Calculated properties

| Formula | Symmetry | System | Theory | Result |
|---|---|---|---|---|
| Bi₂Ca₂Zn | Ibam | - | PBE | density of states within about 0.2 eV of the Fermi level 0.099 states/eV per atom |
| ruthenium metal | - | - | PBE | density of states within about 0.2 eV of the Fermi level 0.812 states/eV per atom; mean Fermi velocity 6.711 10⁵ m/s |
| Si₄Ti₃W | Pmm2 | - | LAK | density of states within about 0.2 eV of the Fermi level 0.428 states/eV per atom |
| AgAuB₂C₂ | P-3m1 | -1% equibiaxial strain in (0001) | vdW-DF-cx | density of states within about 0.2 eV of the Fermi level 0.244 states/eV per atom |
| vanadium(IV) sulfide | R-3m | - | LDA (VWN) | density of states within about 0.2 eV of the Fermi level 0.721 states/eV per atom; mean Fermi velocity 3.143 10⁵ m/s |
| O₂SnTeTi | Pmm2 | - | PBEsol | density of states within about 0.2 eV of the Fermi level 0.092 states/eV per atom |
| Ag2NiSn | Fm-3m | at 6 GPa | LDA | density of states within about 0.2 eV of the Fermi level 0.452 states/eV per atom; mean Fermi velocity 7.200 10⁵ m/s |
| Ge₂NiPd₃Si₂ | Pm | - | PBE | density of states within about 0.2 eV of the Fermi level 0.319 states/eV per atom |